{"compound": "Hf2Pd", "space_group": "I4/mmm", "system": "+0.5% biaxial strain in the (001) plane", "method": "PBE", "computed band gap [eV]": 0.00}
{"compound": "rhombohedral perovskite KNbO3", "system": "under biaxial strain of -1.5% in the (0001) plane", "method": "RPBE", "remark": "doubtful", "hole mass (harmonic mean over directions) [m_e]": 1.813}
{"compound": "L12 Pt3Y", "method": "PBE", "density of states within about 0.2 eV of the Fermi level [states/eV per atom]": 0.729, "mean Fermi velocity [10⁵ m/s]": 3.915}
{"compound": "InAl2PAs2", "space_group": "I-4m2", "system": "-0.75% biaxial strain in the (001) plane", "method": "PET-OMat-S (machine-learned potential)", "mean lattice thermal conductivity at 300 K [W/(m K)]": 17.19, "lattice thermal conductivity across the c axis at 300 K [W/(m K)]": 19.95, "mean lattice thermal conductivity at 300 K with a single isotope of each element [W/(m K)]": 17.22}
{"compound": "GaAlP2", "space_group": "P-4m2", "system": "under biaxial strain of +1% in the (001) plane", "method": "PBEsol", "transverse speed of sound in a polycrystal [km/s]": 3.897, "elastic Debye temperature [K]": 471.1}
{"compound": "half-Heusler HfPtGe", "space_group": "F-43m", "system": "under biaxial strain of +1% in the (110) plane", "method": "HSE06@PBE", "computed band gap [eV]": 1.23}
{"compound": "K4Br3F", "space_group": "Pm-3m", "method": "PBEsol", "remark": "doubtful: the cell and its end members may not have kept one structure", "energy of mixing from KF and KBr in the Fm-3m structure [meV/atom]": 98.54}
{"compound": "delafossite CuRhO2", "method": "PBEsol", "hole mass (harmonic mean over directions) [m_e]": 1.946}